{"formula": "NaFeAs", "sg": "No. 129", "xc": "r2SCAN linear response, mean field", "mean-field Néel temperature by linear response [K]": 332}
{"formula": "RaSrAt4", "sg": "No. 6", "xc": "Slack's formula on r2SCAN+rVV10's elastic constants", "lattice thermal conductivity at 300 K by Slack's formula [W/(m K)]": 0.5}
{"formula": "Li3ScCl6", "sg": "No. 12", "xc": "r2SCAN", "net magnetic moment [μB/atom]": 0.00}
{"formula": "ScCrN2", "sg": "No. 166", "xc": "PBE", "density [g/cm³]": 5.21, "energy above competing phases [meV/atom]": -10, "cohesive energy [eV/atom]": 5.92}